Computed values

## La1 Mg3 Rh1 (P21/m, No. 11)
DFT-r2SCAN results
width of hyperbolic range: 0.00 eV
mean interband ε2 from 800 to 2500 nm: 52

## Ba2 S6 U1 V1 (Fm-3m, No. 225)
DFT-r2SCAN results
site moments (U): 1.26 μB
site moments (V): 1.56 μB
site moments (S): -0.06 μB